{"compound": "Sn6S3SeTe2", "space_group": "P-1", "system": "neutral Se-on-S antisite (site 2 of 2), 24-atom cell, from the pure elements", "method": "GGA-PBEsol", "defect formation enthalpy ΔH_f [eV]": 0.17}
{"compound": "VTaNbC3", "space_group": "P3m1", "system": "v_{V}[0], 24-atom supercell, elemental reference states", "method": "WC", "remark": "doubtful: it includes the strain energy of another functional's geometry", "defect formation enthalpy ΔH_f [eV]": 4.88}
{"compound": "HfZr2TiO8", "space_group": "I-4", "system": "neutral Ti-on-Zr antisite (8-fold site), 24-atom cell, from the pure elements", "method": "GGA-PBE", "remark": "doubtful: it includes the strain energy of another functional's geometry", "defect formation enthalpy ΔH_f [eV]": 2.11}
{"compound": "NaAlI4", "space_group": "Pnma", "system": "neutral I vacancy (site 1 of 3), 24-atom cell, from the pure elements", "method": "GGA-PBEsol", "defect formation enthalpy ΔH_f [eV]": 2.73}
{"compound": "L12 PtAu3", "space_group": "Pm-3m", "system": "neutral Au vacancy, 32-atom cell, Pt-rich", "method": "PET-OMAD-S (machine-learned potential)", "defect formation enthalpy ΔH_f [eV]": 0.99}
{"compound": "Ti2CoNi3Si6", "space_group": "Amm2", "system": "Ni_{Si}[0] (next to 2 Co, 2 Ni, 4 Si and 2 Ti), 24-atom supercell, elemental reference states", "method": "PET-OMat-S (machine-learned potential)", "defect formation enthalpy ΔH_f [eV]": 1.07}
{"compound": "GaAl6P7", "space_group": "Cm", "system": "V_{P}[0] (site 6 of 7), 42-atom supercell, elemental reference states", "method": "r²SCAN", "defect formation enthalpy ΔH_f [eV]": 4.55}
{"compound": "PtPdSi", "space_group": "I-4m2", "system": "O_{i}[0], +3% biaxial (001) strain, 24-atom supercell, elemental reference states", "method": "SevenNet-0 (machine-learned potential)", "defect formation enthalpy ΔH_f [eV]": 0.43}
{"compound": "MgZnGe2O6", "space_group": "R3", "system": "Zn_{i}[0], 40-atom supercell, elemental reference states", "method": "MACE-MPA-0 (machine-learned potential)", "defect formation enthalpy ΔH_f [eV]": 2.76}
{"compound": "MgZn2O3", "space_group": "P31m", "system": "Mg_{Zn}[0] (site 2 of 2), 36-atom supercell, elemental reference states", "method": "revPBE", "remark": "doubtful: it includes the strain energy of another functional's geometry", "defect formation enthalpy ΔH_f [eV]": -2.37}
{"compound": "Cd2SnO4", "space_group": "Pbam", "system": "neutral Cd vacancy, 28-atom cell, from the pure elements", "method": "SevenNet-l3i5+D3(BJ) (machine-learned potential)", "defect formation enthalpy ΔH_f [eV]": 4.36}
{"compound": "Mg2LaTe3F", "space_group": "P-6m2", "system": "V_{F}[0], 28-atom supercell, +1.6% in-plane biaxial strain, (0001)-oriented in the ordered crystal's frame, pure-element reservoirs", "method": "GGA-PBEsol", "remark": "doubtful", "defect formation enthalpy ΔH_f [eV]": 5.47}
{"compound": "In4PAs2Sb", "space_group": "P3m1", "system": "neutral As-on-Sb antisite, 32-atom cell, from the pure elements", "method": "r²SCAN", "defect formation enthalpy ΔH_f [eV]": -0.46}
{"compound": "Hf2Zr3CN4", "space_group": "Cm", "system": "V_{N}[0] (site 2 of 4), 30-atom supercell, elemental reference states", "method": "SevenNet-0 (machine-learned potential)", "defect formation enthalpy ΔH_f [eV]": 3.57}
{"compound": "RuB2-type OsB2", "system": "V_{B}[0], 24-site supercell, μ_B at the B-rich limit", "method": "PET-OMAD-S (machine-learned potential)", "defect formation enthalpy ΔH_f [eV]": 1.50}
{"compound": "InScZnO4", "space_group": "R3m", "system": "F_{i}[0], 28-atom supercell, elemental reference states", "method": "GGA-PBEsol", "defect formation enthalpy ΔH_f [eV]": -0.88}